Simulation summary

Calculations on KIn2CP (P4mm) (-2.25% biaxial strain in the (110) plane) with r2SCAN meta-GGA yield an energy relative to the unstrained cell of 7.545 meV/atom and a mean in-plane stress, positive in tension of -2.087 GPa. Calculations on Ag2InGaSe4 (Ama2) with PW91 yield a volume of 28.2 Å³ per atom. Calculations on L12 ZrIr3 (Pm-3m) (+0.5% biaxial strain in the (001) plane) with DFT (PBE) yield a density of 17.54 g/cm³, a mean distance to the nearest neighbour of 2.813 Å, a shortest distance from Ir to its first shell of neighbours of 2.813 Å, a longest distance from Ir to its first shell of neighbours of 2.827 Å and a strain normal to the (001) plane of -0.509 %. With PET-MAD-S 1.6 (machine-learned potential), we obtain for InAlSb2 (No. 115) (sheared by +4.5% between the [001] and [110] axes) (remark: without LO-TO splitting) a top optical phonon of 309 cm⁻¹.